Simulation summary

We ran r²SCAN molecular dynamics on one impact of a neutral 25 eV H atom on amorphous SiO2 with a free OH surface concentration of 1.4 × 10¹⁴ cm⁻² (impacting along the normal, in-plane distances 0.34 Å from O (0.6 Å below the top) and 1.46 Å from Si (1.2 Å below the top), at 0 K, when the force on the projectile peaks) (remark: the slab is thin for this impact; one trajectory, not a mean; a learned potential made the glass) and found that its depth of the projectile (below the host's highest atom, negative above it) is 0.24 Å.